Calculated properties

CaP3 in P-1 / DFT-r2SCAN / number of electrons in occupied 3p states per P atom: 3.7 / barycentre of the filled part of the P 3p band referenced to the Fermi energy: -4.09 eV
triclinic BaRh2F12 in P-1 / r2SCAN+rVV10 / number of electrons in occupied 5p states per Ba atom: 6.0 / normalized first moment of the occupied Ba 5p projected density of states about the VBM: -10.12 eV / number of electrons in occupied 4d states per Rh atom: 6.3 / normalized first moment of the occupied Rh 4d projected density of states about the VBM: -4.67 eV / number of electrons in occupied 2p states per F atom: 5.5 / normalized first moment of the occupied F 2p projected density of states about the VBM: -3.43 eV
orthorhombic BaAg2SiSe2S2 in Fmm2 / r2SCAN+rVV10 / number of electrons in occupied 4d states per Ag atom: 9.9 / normalized first moment of the occupied Ag 4d projected density of states about the VBM: -4.01 eV / number of electrons in occupied 5p states per Ba atom: 6.0 / normalized first moment of the occupied Ba 5p projected density of states about the VBM: -13.40 eV / number of electrons in occupied 3p states per Si atom: 2.2 / number of electrons in occupied 4p states per Se atom: 4.9
cubic TaFeRuGe in F-43m / DFT-r2SCAN / number of electrons in occupied 5d states per Ta atom: 3.9 / barycentre of the filled part of the Ta 5d band referenced to the Fermi energy: -3.41 eV / number of electrons in occupied 3d states per Fe atom: 6.9 / barycentre of the filled part of the Fe 3d band referenced to the Fermi energy: -2.13 eV / number of electrons in occupied 4d states per Ru atom: 7.5 / barycentre of the filled part of the Ru 4d band referenced to the Fermi energy: -3.19 eV
orthorhombic HfNiIr in Cmcm / DFT-r2SCAN / number of electrons in occupied 5d states per Hf atom: 3.1 / barycentre of the filled part of the Hf 5d band referenced to the Fermi energy: -3.30 eV / number of electrons in occupied 3d states per Ni atom: 8.8 / barycentre of the filled part of the Ni 3d band referenced to the Fermi energy: -1.93 eV / number of electrons in occupied 5d states per Ir atom: 8.0 / barycentre of the filled part of the Ir 5d band referenced to the Fermi energy: -3.20 eV
monoclinic C8H14INO2Si in P21 / r2SCAN+rVV10 / number of electrons in occupied 2p states per N atom: 2.5 / normalized first moment of the occupied N 2p projected density of states about the VBM: -5.30 eV / number of electrons in occupied 1s states per H atom: 0.6 / normalized first moment of the occupied H 1s projected density of states about the VBM: -5.22 eV / number of electrons in occupied 3p states per Si atom: 1.3 / normalized first moment of the occupied Si 3p projected density of states about the VBM: -4.04 eV
monoclinic Na3PuV2S6 in C2/m / DFT-r2SCAN / number of electrons in occupied 6d states per Pu atom: 2.4 / number of electrons in occupied 5f states per Pu atom: 5.1 / normalized first moment of the occupied Pu 5f projected density of states about the VBM: -1.53 eV / number of electrons in occupied 3d states per V atom: 3.6 / normalized first moment of the occupied V 3d projected density of states about the VBM: -1.65 eV / number of electrons in occupied 3p states per S atom: 4.8
Mg2AgGaAl in P21/m / DFT-r2SCAN / number of electrons in occupied 4d states per Ag atom: 9.8 / barycentre of the filled part of the Ag 4d band referenced to the Fermi energy: -5.66 eV / number of electrons in occupied 4s states per Ga atom: 1.4 / barycentre of the filled part of the Ga 4s band referenced to the Fermi energy: -6.40 eV / number of electrons in occupied 4p states per Ga atom: 3.1 / barycentre of the filled part of the Ga 4p band referenced to the Fermi energy: -3.02 eV
TiSe2I2 in P-1 / r2SCAN+rVV10 / number of electrons in occupied 3d states per Ti atom: 2.8 / normalized first moment of the occupied Ti 3d projected density of states about the VBM: -2.06 eV / number of electrons in occupied 4p states per Se atom: 4.2 / normalized first moment of the occupied Se 4p projected density of states about the VBM: -3.25 eV / number of electrons in occupied 5p states per I atom: 5.3 / normalized first moment of the occupied I 5p projected density of states about the VBM: -2.16 eV
monoclinic La2RuCu in P21/m / DFT-r2SCAN / number of electrons in occupied 5d states per La atom: 2.2 / barycentre of the filled part of the La 5d band referenced to the Fermi energy: -1.99 eV / number of electrons in occupied 4f states per La atom: 0.2 / barycentre of the filled part of the La 4f band referenced to the Fermi energy: -1.61 eV / number of electrons in occupied 4d states per Ru atom: 7.5 / barycentre of the filled part of the Ru 4d band referenced to the Fermi energy: -1.77 eV
monoclinic Tl2ThBr6 in P21/c / r2SCAN+rVV10 / number of electrons in occupied 6s states per Tl atom: 2.0 / normalized first moment of the occupied Tl 6s projected density of states about the VBM: -3.08 eV / number of electrons in occupied 6p states per Tl atom: 0.8 / number of electrons in occupied 6d states per Th atom: 2.1 / number of electrons in occupied 5f states per Th atom: 0.6 / normalized first moment of the occupied Th 5f projected density of states about the VBM: -1.00 eV
MnNiP in Pnma / DFT-r2SCAN / number of electrons in occupied 3d states per Mn atom: 5.7 / barycentre of the filled part of the Mn 3d band referenced to the Fermi energy: -3.00 eV / number of electrons in occupied 3d states per Ni atom: 8.9 / barycentre of the filled part of the Ni 3d band referenced to the Fermi energy: -2.68 eV / number of electrons in occupied 3p states per P atom: 4.0 / barycentre of the filled part of the P 3p band referenced to the Fermi energy: -5.47 eV
LiCeP4O12 in C2/c / r2SCAN+U / number of electrons in occupied 2p states per O atom: 4.8 / normalized first moment of the occupied O 2p projected density of states about the VBM: -5.33 eV
Li2PtTeO6 in Pnn2 / DFT-r2SCAN / number of electrons in occupied 2p states per O atom: 5.0 / normalized first moment of the occupied O 2p projected density of states about the VBM: -3.52 eV
monoclinic KBiCl4 in C2/c / r2SCAN+rVV10 / number of electrons in occupied 3p states per K atom: 6.0 / normalized first moment of the occupied K 3p projected density of states about the VBM: -11.58 eV / number of electrons in occupied 6s states per Bi atom: 2.0 / normalized first moment of the occupied Bi 6s projected density of states about the VBM: -8.70 eV / number of electrons in occupied 6p states per Bi atom: 1.8 / number of electrons in occupied 3p states per Cl atom: 5.5
orthorhombic Sc2Rh3Si5 in Ibam / DFT-r2SCAN / number of electrons in occupied 3d states per Sc atom: 1.9 / barycentre of the filled part of the Sc 3d band referenced to the Fermi energy: -2.23 eV / number of electrons in occupied 4d states per Rh atom: 8.4 / barycentre of the filled part of the Rh 4d band referenced to the Fermi energy: -3.73 eV / number of electrons in occupied 3p states per Si atom: 2.8 / barycentre of the filled part of the Si 3p band referenced to the Fermi energy: -4.25 eV
tetragonal K5CoO2S in P4/mmm / r2SCAN+rVV10 / number of electrons in occupied 3p states per K atom: 5.9 / normalized first moment of the occupied K 3p projected density of states about the VBM: -14.93 eV / number of electrons in occupied 3d states per Co atom: 7.5 / normalized first moment of the occupied Co 3d projected density of states about the VBM: -1.79 eV / number of electrons in occupied 2p states per O atom: 5.2 / normalized first moment of the occupied O 2p projected density of states about the VBM: -3.67 eV
K2Co3(P2O7)2·2H2O in P21/c / r2SCAN+U / number of electrons in occupied 3p states per P atom: 1.1 / normalized first moment of the occupied P 3p projected density of states about the VBM: -5.93 eV / number of electrons in occupied 2p states per O atom: 5.1 / normalized first moment of the occupied O 2p projected density of states about the VBM: -3.77 eV
orthorhombic NaNpO2(CO3) in Pmn21 / r2SCAN+U / number of electrons in occupied 2p states per O atom: 4.6 / normalized first moment of the occupied O 2p projected density of states about the VBM: -3.82 eV
orthorhombic Mg14GaSi in Amm2 / DFT-r2SCAN / number of electrons in occupied 4s states per Ga atom: 1.7 / barycentre of the filled part of the Ga 4s band referenced to the Fermi energy: -5.92 eV / number of electrons in occupied 4p states per Ga atom: 3.2 / barycentre of the filled part of the Ga 4p band referenced to the Fermi energy: -2.87 eV / number of electrons in occupied 3p states per Si atom: 3.8 / barycentre of the filled part of the Si 3p band referenced to the Fermi energy: -2.84 eV
CaCu4As2 in R-3m / DFT-r2SCAN / number of electrons in occupied 3d states per Cu atom: 9.8 / barycentre of the filled part of the Cu 3d band referenced to the Fermi energy: -3.22 eV / number of electrons in occupied 4s states per As atom: 1.7 / barycentre of the filled part of the As 4s band referenced to the Fermi energy: -11.74 eV / number of electrons in occupied 4p states per As atom: 4.5 / barycentre of the filled part of the As 4p band referenced to the Fermi energy: -3.81 eV
tetragonal Ba2AgIn4Ga3 in P-4m2 / DFT-r2SCAN / number of electrons in occupied 5p states per In atom: 2.2 / barycentre of the filled part of the In 5p band referenced to the Fermi energy: -2.88 eV / number of electrons in occupied 4s states per Ga atom: 1.2 / barycentre of the filled part of the Ga 4s band referenced to the Fermi energy: -6.29 eV / number of electrons in occupied 4p states per Ga atom: 2.4 / barycentre of the filled part of the Ga 4p band referenced to the Fermi energy: -2.78 eV
CaMnFeGe2 in I-4m2 / DFT-r2SCAN / number of electrons in occupied 3d states per Mn atom: 5.7 / barycentre of the filled part of the Mn 3d band referenced to the Fermi energy: -2.96 eV / number of electrons in occupied 3d states per Fe atom: 6.7 / barycentre of the filled part of the Fe 3d band referenced to the Fermi energy: -2.89 eV / number of electrons in occupied 4s states per Ge atom: 1.5 / barycentre of the filled part of the Ge 4s band referenced to the Fermi energy: -9.02 eV
LaPd3P in Aea2 / DFT-r2SCAN / number of electrons in occupied 5d states per La atom: 1.9 / barycentre of the filled part of the La 5d band referenced to the Fermi energy: -2.99 eV / number of electrons in occupied 4f states per La atom: 0.2 / barycentre of the filled part of the La 4f band referenced to the Fermi energy: -2.53 eV / number of electrons in occupied 4d states per Pd atom: 9.2 / barycentre of the filled part of the Pd 4d band referenced to the Fermi energy: -3.30 eV